DFT results

Crystal, Space group, Case, Functional, Formation energy [eV/atom], experimental value
Mo2NF3, Amm2, -, r²SCAN+U, -1.65, -
W3Ge2, P4/mbm, -, r²SCAN, 0.48, -
BaAlO2(O2), P-1, -, r²SCAN, -2.42, -
BaSnSb2S6, C2/c, -, r²SCAN, -0.72, -
ZrW, P321, -, r²SCAN, -0.08, -
PdTeO4, P2/m, -, r²SCAN+rVV10, -0.78, -
Li2FeF4, I4/m, -, r²SCAN+U, -2.77, -
BiAuHfTe4, Pnma, -, r²SCAN+rVV10, -0.49, -
FeZrO4, P21/c, -, r²SCAN+U, -2.44, -
Fe6Rh2Pt, P-3m1, -, r²SCAN, -0.19, -
Mo2P, Fm-3m, -, r²SCAN, 0.06, -
YScF6, P21/m, -, r²SCAN, -4.35, -
CoGaAl, F-43m, -, r²SCAN, -0.14, -
CaB2C2, I4/mcm, -, r²SCAN+rVV10, -0.44, -
Ni2SiO4 spinel, -, -, r²SCAN+U, -2.05, "formation enthalpy -328 kcal/mol, or -2.03 eV/atom (spinel, 298 K)"
SrAgTiNbO6, R3, -, r²SCAN, -2.76, -
SnSi5, Cmce, -, r²SCAN, 0.06, -
Zr9C, Cmmm, -, r²SCAN, -0.18, -
Pd3InSi4, Cm, -, r²SCAN, -0.34, -
Co2GaF7, P21212, -, r²SCAN+U, -2.57, -
BaLaTaO5, Pnma, no spin, r²SCAN, -3.42, -
Sc3FeCo2, P4/mmm, -, r²SCAN, -0.17, -
RuV2O5, P1, -, r²SCAN+U, -2.05, -
Y2NiSiO6, C2/c, -, r²SCAN+U, -3.15, -
NpBN, Cmcm, -, r²SCAN, -1.24, -
BiAuO(SO4), P-1, -, r²SCAN+rVV10, -1.12, -
SnSi6, Cmmm, -, r²SCAN, 0.05, -
La2FeTe4, P-1, -, r²SCAN+rVV10, -1.31, -
Fe3NiN, Pm-3m, -, r²SCAN, -0.05, -
Ta3N4, Pnnm, -, r²SCAN, -1.23, -
Bi2Ni2O5, P-1, -, r²SCAN+U+rVV10, -1.26, -
Ti2GeO3, Cmc21, -, r²SCAN+U, -2.57, -